r2SCAN meta-GGA predicts that an O atom (bonded to 1 Ga and 2 Zn; 2.92 Å from the defect) at interstitial H (charge -1; as H on metal; nearest metals Zn at 1.6 Å, In at 1.8 Å, Zn at 3.0 Å, Ga at 3.2 Å and In at 3.3 Å) in InGaZnO4 quenched into the amorphous state at 270 K ps⁻¹ (remark: such values missed their lab check; a learned potential made the glass; usually not the lowest form at this charge; includes a lasting rearrangement of the glass) has a nuclear quadrupole coupling constant C_Q of ¹⁷O of -4.56 MHz and a ηQ of 0.62.